Calculated properties

| Formula | Case | Functional | Remark | Result |
|---|---|---|---|---|
| thermal atomic layer deposition of NiSi on the Ni/Si-terminated (111) surface of NiSi by sequential exposure to Ni(tmeda)Cl2 and SiH3Cl | doses: 10 Pa for 2 s then 100 Pa for 10 s, with 5 s purges, tmeda: tetramethylethylenediamine | a mean-field microkinetic model on optB88-vdW//rev-vdW-DF2 (worse than guessing on published processes) | this model missed its lab check; growth from the precursor alone may be false; the model has no sink for the precursor's carbon, so any that stays limits growth; some by-products' volatility is assumed; self-limited growth; the amount may depend on the film's assumed reach | net Ni growth per cycle (300 °C) 6.4 atoms/nm²; net Si growth per cycle (300 °C) 6.0 atoms/nm²; net Ni growth per cycle (400 °C) 12 atoms/nm²; net Si growth per cycle (400 °C) 16 atoms/nm² |
| thermal ALD of NiSi2 on Si-terminated NiSi2(111) from Ni(tmeda)Cl2, then SiH2I2 | doses: 10 Pa for 2 s then 100 Pa for 10 s, with 5 s purges, tmeda: tetramethylethylenediamine | a mean-field microkinetic model on RPBE//rev-vdW-DF2 (worse than guessing on published processes) | this model missed its lab check; growth from the precursor alone may be false; the model has no sink for the precursor's carbon, so any that stays limits growth; the precursor may be bound too weakly, as this method favours another spin; saturation is unsure, as dense layers rebuild the surface; no growth of NiSi2; that may be false, as this functional puts deposition too far uphill; not yet steady | net Ni growth per cycle (200 °C) -0.015 atoms/nm²; net Si growth per cycle (200 °C) -0.017 atoms/nm²; net Ni growth per cycle (300 °C) 0.00 atoms/nm²; net Si growth per cycle (300 °C) 0.00 atoms/nm²; net Ni growth per cycle (400 °C) 0.048 atoms/nm²; net Si growth per cycle (400 °C) 0.00 atoms/nm² |
| Ni(CH2CHCH2)2/SiH4/H2 thermal ALD process for Ni2Si on Ni-terminated δ-Ni2Si(100) (indexed with b < a < c) | doses: 10 Pa for 2 s then 100 Pa for 10 s then 100 Pa for 10 s, with 5 s purges | a mean-field microkinetic model on optB88-vdW//rev-vdW-DF2 (worse than guessing on published processes) | this model missed its lab check; growth from the precursor alone may be false; the precursor already loosens a ligand as it lands; the model has no sink for the precursor's carbon, so any that stays limits growth; saturation is unsure, as dense layers rebuild the surface; self-limited growth, off the film's composition | net Ni growth per cycle (100 °C) 4.5 atoms/nm²; net Si growth per cycle (100 °C) 9.1 atoms/nm² |